Computed values

AlO₄Ta [P4̄m2] by LDA (remark: doubtful) => mean electron effective mass 0.82 electron masses
O₂Si [Ima2], +1.5% isotropic strain within the (001) plane by r²SCAN => mean electron effective mass 0.60 electron masses [observed: O2Si (amorphous): electron mass = 0.5 m_e (film, tunnelling effective mass, thermally grown thin oxide, Fowler-Nordheim tunnelling)]